Simulation summary

mBJ predicts that MgZnSc4S8 [F-43m] has a hole effective mass mh* harmonically averaged over directions of 0.671 m_0.
DFT-PBEsol predicts that a substitutional Sr impurity at the K site in KBi2 [I41/amd, no. 141] (doped with 12.5% strontium and biaxially strained by +3.6% in the (001) plane) (remark: doubtful) has a DOS within ~0.4 eV of EF of 0.471 states/eV per atom.
DFT-PBE predicts that the (110) surface of cubic cadmium sulphide [F-43m, no. 216] (t_film = 4.1 Å) has a valence band maximum below the vacuum level of 6.0 eV. Measurements on CdS (phase not stated) find an ionisation energy of 6.7 eV (single crystal, (110) face, 1x1 surface).
DFT-PBE gives the (11-20) surface of EuMnO2 [R-3m, no. 166] (t_film = 3.4 Å) (remark: not the ground state; doubtful) a DOS within ~0.2 eV of EF of 0.695 states/eV per atom and a spin polarization around the Fermi energy of 77.64 %.
BLYP predicts that the (10-10) surface of HgTe [P3221] (17.8 Å film) has an electron affinity χ of 4.0 eV. In the lab, HgTe (F-43m) shows an electron affinity of 5.5 eV.
DFT-PBE gives the (11-20) surface of ordered Mg0.5Zn0.5O [P3m1, no. 156] (t_film = 4.9 Å) an electron affinity χ of 3.1 eV.
DFT-r2SCAN predicts that a sheet of Sc4SeTe4S has an electron affinity χ of 4.9 eV.
vdW-DF-C09 gives Na2CuF4 [P21/c, no. 14] a maximum site-projected spin moment of 0.667 μB.
DFT-PBE predicts that the (001) surface of open-framework silicon (Si24) (H-terminated 19.0 Å slab) (remark: doubtful: it includes the strain energy of another functional's geometry) has a surface energy referenced to the bulk and molecular H2 of 0.072 J m⁻².
DFT (LDA) gives an ultrathin sheet of Janus SnSSe (1-layer-thick film) (remark: doubtful) a valence band maximum below the vacuum level of 6.2 eV.
DFT-PBEsol gives a neutral vacant Si site (site 2 of 2) in ordered Ge0.25Si0.75O2 [C2, no. 5] (simulation box of 24 atoms) a total spin magnetic moment of the cell of 4 μB and a maximum site-projected spin moment of 0.718 μB.
MACE-MPA-0 (machine-learned potential) predicts that the (11-20) surface of ordered Ga0.75Al0.25N [P3m1, no. 156] (t_film = 4.8 Å) has a surface energy of 1.7 J m⁻².